DFT results

formula	symmetry	system	method	remark	result
hexagonal ZnInV4C2	P-6m2	-	LDA	-	density of states within about 0.2 eV of the Fermi level 0.488 states/eV per atom
rhombohedral TiScP2	R-3m	-	HSE06	-	density of states within about 0.2 eV of the Fermi level 0.425 states/eV per atom; mean Fermi velocity 5.391 10⁵ m/s
orthorhombic Sc4Sb3Se	Cmmm	-	OFR2	-	density of states within about 0.2 eV of the Fermi level 0.304 states/eV per atom
hexagonal VMoB4	P6/mmm	-	r2SCAN	-	density of states within about 0.2 eV of the Fermi level 0.381 states/eV per atom; Drude plasma energy (mean over directions) 6.815 eV; Drude plasma energy (in the basal plane) 6.510 eV; Drude plasma energy (along c) 7.388 eV; resistivity times mean free path, ρλ (mean over directions) 6.814 10⁻¹⁶ Ω m²; resistivity times mean free path, ρλ (in the basal plane) 7.399 10⁻¹⁶ Ω m²
TmBi2O4Br	P4/mmm	-1.5% biaxial strain in the (001) plane	HSE06	-	density of states within about 0.2 eV of the Fermi level 0.362 states/eV per atom; spin polarisation near the Fermi level -100 %; largest spin moment on one atom 1.944 μB
SrLaPt2Zn2	P-3m1	-	BEEF-vdW	doubtful	density of states within about 0.2 eV of the Fermi level 0.617 states/eV per atom
cubic NbSnK2O6	Fm-3m	-	HSE12s	-	density of states within about 0.2 eV of the Fermi level 0.456 states/eV per atom
orthorhombic FeCr3W2	Amm2	-	LDA	-	density of states within about 0.2 eV of the Fermi level 1.112 states/eV per atom; spin polarisation near the Fermi level 33.68 %; largest spin moment on one atom 1.468 μB
hexagonal Al2AgRuTi2	P-6m2	-	PBEsol+SOC	-	density of states within about 0.2 eV of the Fermi level 0.605 states/eV per atom
rhombohedral Ni3RuLu2	R-3m	(10-10)-plane biaxial strain: -2.4%	r2SCAN+rVV10+SOC	-	density of states within about 0.2 eV of the Fermi level 0.878 states/eV per atom
tetragonal AgRuScY	P4mm	-	LDA	-	density of states within about 0.2 eV of the Fermi level 0.608 states/eV per atom; mean Fermi velocity 4.487 10⁵ m/s
Ba3Li2Zn	P4/mmm	-	LDA	-	density of states within about 0.2 eV of the Fermi level 1.165 states/eV per atom
cubic CuAgLaSc	F-43m	-	PBEsol	-	density of states within about 0.2 eV of the Fermi level 0.964 states/eV per atom; elastic constant C11 92.58 GPa; elastic constant C12 61.06 GPa; elastic constant C44 -6.05 GPa; Drude plasma energy (mean over directions) 4.224 eV; resistivity times mean free path, ρλ (mean over directions) 12.06 10⁻¹⁶ Ω m²
tetragonal PtSrSi3	I4mm	at p = 5 GPa	r2SCAN+rVV10	-	density of states within about 0.2 eV of the Fermi level 0.269 states/eV per atom
cubic Zn2AuTa	Fm-3m	-	rSCAN	-	density of states within about 0.2 eV of the Fermi level 0.626 states/eV per atom; mean Fermi velocity 3.418 10⁵ m/s
Cu3Rh2Pt	P3m1	on the lattice of Ru3Rh2Pt	r2SCAN	-	density of states within about 0.2 eV of the Fermi level 0.874 states/eV per atom; spin polarisation near the Fermi level -30.94 %; largest spin moment on one atom 0.664 μB; Drude plasma energy (mean over directions) 5.787 eV; Drude plasma energy (in the basal plane) 6.266 eV; Drude plasma energy (along c) 4.686 eV
tetragonal Sn2PdLaSi	I4mm	-	LDA	-	density of states within about 0.2 eV of the Fermi level 0.270 states/eV per atom
TaNbTi	Imma	-	PBEsol+SOC	-	density of states within about 0.2 eV of the Fermi level 1.345 states/eV per atom
trigonal NbTa5CN2	P3m1	-	WC	doubtful	density of states within about 0.2 eV of the Fermi level 0.383 states/eV per atom
tetragonal AlCo2Ge	P4/mmm	lattice fixed to that of Co2AlSi	PBEsol+SOC	-	density of states within about 0.2 eV of the Fermi level 0.429 states/eV per atom; largest spin moment on one atom 0.574 μB; largest orbital moment on one atom, in size 0.018 μB
TiPt5	Cmmm	on the lattice of TiRu5	r2SCAN	-	density of states within about 0.2 eV of the Fermi level 0.713 states/eV per atom
BaRuIn3	Pm-3m	-	PBEsol+SOC	-	density of states within about 0.2 eV of the Fermi level 0.632 states/eV per atom
WMo5Pt2	P-4m2	-	rSCAN	doubtful	density of states within about 0.2 eV of the Fermi level 1.008 states/eV per atom
XA-type CoFe2Si	-	(001) biaxial strain, ε_∥ = +1.5%, ε_⊥ = 0	PBEsol	-	density of states within about 0.2 eV of the Fermi level 0.427 states/eV per atom; mean Fermi velocity 3.933 10⁵ m/s; spin polarisation near the Fermi level 45.32 %; largest spin moment on one atom 2.653 μB; energy relative to the unstrained cell 7.652 meV/atom; mean in-plane stress, positive in tension 7.417 GPa